DFT results

clean (100)-oriented TiN surface, reaction PhSH → SPh* + H* (by S-H scission, on the surface's metal atoms; PhSH = benzenethiol), cell footprint 1.16 nm²
functional: RPBE//r2SCAN+rVV10
remark: not checked against measurements
ΔE_rxn (separated reactants → adsorbed products, surface annealed): -0.16 eV

reaction Mo(C6H6)2* → Mo(cyclo[CCHCHCHCHCH])(C6H6)* + H* on Mo(110)
functional: RPBE//rev-vdW-DF2
remark: this method puts whole depositions too far uphill
ΔEr (each adsorbed species calculated separately): -2.49 eV

dissociation of adsorbed CCHCHCHC(C)CHC into adsorbed CCHC(C)CHCHCC and H on CO-precovered Ru(0001) (3.9 CO per nm²), 1.02 nm² of surface per periodic cell
functional: rev-vdW-DF2
remark: not checked against measurements
ΔEr (each adsorbed species calculated separately): 0.60 eV

reaction CH3CH2OH* + F* → CH3CH2O* + HF* on the W(110) surface
functional: optB88-vdW//rev-vdW-DF2
remark: not checked against measurements
ΔEr (each adsorbed species calculated separately): 0.14 eV